First-principles data

Formula  Symmetry  System  Functional  Remark  Result
germanium (Ge)  Fd3̄m  ordered O-for-Ge substitution (1 per 16 Ge sites), neutral Imm2 Ge₁₅O cell, (111)[112̄] shear, other stress components relaxed  r2SCAN  the cell distorts with no load, and only one orientation of that was followed  shear stress (true) at 21% applied shear strain 4.46 GPa; shear stress (true) at 24.5% applied shear strain 4.56 GPa; shear stress (true) at 28% applied shear strain 4.56 GPa; shear stress (true) at 31.5% applied shear strain 4.36 GPa
indium(III) phosphide (InP)  F4̄3m  ordered Al-for-In substitution (1 per 8 In sites), charge-neutral In₇AlP₈ cell with F4̄3m symmetry, sheared on the (111) plane in the [112̄] direction, remaining stresses relaxed to zero  PBEsol  -  shear stress (true) at 21% applied shear strain 3.60 GPa; shear stress (true) at 24.5% applied shear strain 3.86 GPa; shear stress (true) at 28% applied shear strain 4.04 GPa; shear stress (true) at 31.5% applied shear strain 4.12 GPa; shear stress (true) at 35% applied shear strain 4.10 GPa; shear stress (true) at 38.5% applied shear strain 3.92 GPa